When a Se atom (bonded to 2 Si) of gaseous bis(trimethylsilyl)selenium (Se(SiMe3)2) (isolated molecule) is calculated with PBEsol ΔSCF on r2SCAN+rVV10 geometries (remark: its lab check passed, but lacked some of these elements), the Se 3d5/2 chemical shift referenced to the selenium atom bonded to 2 H in the free H2Se molecule is -2.53 eV.
When Y on the Al site at the 180° domain boundary on the (10-10) plane in wurtzite AlN (the zigzag inversion boundary IDB*, at -2% biaxial strain across the polar axis, charge 0, one defect per 92 Å² of wall, wall moving held flat) is calculated with LDA on r2SCAN+rVV10 geometries (remark: not checked against measurements), the domain-wall step barrier through the defect, easier direction is 3.930 eV, the ΔE‡ of the domain-wall step through the defect, harder direction is 3.980 eV, the overall energy barrier for the domain wall to pass the defect, easier direction is 4.038 eV, the overall barrier to wall passage through the defect, higher-barrier direction is 4.079 eV and the DW migration barrier, defect-free, same wall area is 3.702 eV.
We ran B3LYP-D4/C-PCM on rupture of the silicon–oxygen bond of the low-k organosilicate model compound Si(CH3)3-OSiH3 by H2SO4 in an aqueous medium (3 further explicit waters, etchant at 1 mol/L, its parts already together, direct path with no adduct) (remark: this method missed its lab check) and found that its free-energy increase ΔG at 25 °C between the two states identified by ωB97M-V as setting the barrier is 97.0 kJ mol⁻¹.
We ran r2SCAN+rVV10 on a two-Hf-backed O dangling-bond trap near the amorphous HfO2/single-layer MoS2 interface (1.2 Å into the amorphous HfO2 from interface 1) (remark: one site in one model; shallow levels aren't counted) and found that its charge state of lowest formation energy for EF at the MoS2 monolayer VBM is 0.00 e and its q_stable (EF = E_CBM of monolayer MoS2) is -1 e.
We ran ωB97M-V/C-PCM//B3LYP-D4 on aqueous-phase scission of the silicon–germanium bond in SiH2(GeH3)-GeH3 (a molecular model for SiGe) by the OH⁻ ion (3 further explicit waters, etchant at 1 mol/L, associative path) (remark: this method missed its lab check; ωB97M-V's barriers for Ge and SiGe are far above those from measured etch rates) and found that its activation free energy at 25 °C (largest rise from the reactants or any earlier minimum) is 44.1 kJ mol⁻¹ and its log10 of the Eyring rate constant per bond (s⁻¹) at 25 °C and 1 M etchant is 5.1.
We ran r2SCAN with semicore states on a Ga atom (bonded to 4 O at 1.82 to 1.89 Å) in amorphous oxide with a metal composition of In:Ga:Zn = 3:2:1 (defect-free, quenched sample 1) (remark: such values missed their lab check; a learned potential made the glass) and found that its ⁷¹Ga quadrupole coupling constant (C_Q) is -12.6 MHz.
We ran ωB97M-V//ωB97X-D3(BJ) on gaseous Y(SiH3)Cl (name: chloro(silyl)yttrium) (remark: not checked against measurements) and found that its electron affinity E(optimized neutral) − E(optimized anion) is 1.53 eV.
When Si on Al's site next to Si on Al's site in alpha-Al2O3 [R-3c] (charge -2, atom: Si with 3 O at 1.64 Å and 1 Si at 2.17 Å, part of the defect) is calculated with HSE06 ΔSCF on r2SCAN geometries (remark: such values missed their lab check; the frozen core may make Si's shifts 10 to 20% too large), the Si 2p core-level shift with respect to Si_Al in the +1 charge state is -3.51 eV.
We ran B3LYP-D4/C-PCM on the first transition state in the aqueous cleavage of the Si-H bond of Si(SiH3)3-H (a cluster model of silicon) by water (3 further explicit waters, in pure water, associative path; at this point: Si-O forms and 2 H transfers) and found that its Si-H bond distance (bond to the leaving group) is 1.495 Å, its imaginary frequency magnitude is 323 cm^-1, its bond-forming Si–O distance is 1.920 Å and its angle between the forming bond and the leaving-group bond is 85 degrees.
When the elementary step MoOI2* + * → MoOI* + I* on Mo(111) is calculated with rev-vdW-DF2 (remark: this method puts whole depositions too far uphill; a bond is so stretched that an adsorbate may be little more than its pieces), the reaction energy E_rxn, non-interacting separate adsorbates is -0.19 eV.
We ran HSE06 (partly with r2SCAN force constants) + T-matrix and Boltzmann transport on Sb(Zr) in m-zirconium oxide (charge +1, no free-carrier scattering, 1e20 defects/cm³, averaged over directions) (remark: the same calculation in r2SCAN missed its lab check on dopants that give free carriers; the defect's scattering is probably a little low; the host's anharmonic force constants fit less well than usual) and found that its lattice thermal conductivity κL at 200 K is 13.5 W/mK, its lattice thermal conductivity κL at 400 K is 7.14 W/mK and its lattice thermal conductivity κL at 600 K is 5.14 W/mK.
When the decomposition of surface-bound SiClCH3 to surface-bound CH3 and SiCl on silicon-terminated NbSi2(10-12) is calculated with optB88-vdW//rev-vdW-DF2 (remark: not checked against measurements), the reaction energy E_rxn, non-interacting separate adsorbates is -0.42 eV.